DFT results

Compound  Case  Theory  Remark  Harmonic normal-mode frequency [1/cm]
amorphous SiO2 with 4.1 OH per nm²  band of the wag of CH2 bonded to C and N (mixed with the umbrella of CH3 bonded to C; twist of CH2 bonded to C and N; one mode per cell) at the reacting site after the step O-H* + (O)2Hf(NEtMe)2* → (O)3Hf(NEtMe)* + HNEtMe (earlier: Hf(NEtMe)4 binds at O-H and loses NEtMe as HNEtMe, then the grafted group loses NEtMe as HNEtMe to another O-H), 1.5 nm² cell  rev-vdW-DF2  such values missed their lab check in r2SCAN+rVV10; one small patch, and a learned potential made the glass; the product may have lower forms  1338